Calculated properties

Crystal, Space group, System, Theory, Number of singly occupied orbitals in the +4 charge state, Number of singly occupied orbitals in the +3 charge state, Number of singly occupied orbitals in the +2 charge state, Number of singly occupied orbitals in the +1 charge state, Number of singly occupied orbitals in the 0 charge state, Number of singly occupied orbitals in the -1 charge state
WMgCa₂O₆, P2₁/c, W-on-Mg antisite, r2SCAN with HSE06 band edges, 0.00, 1, 2, 3, 2, 1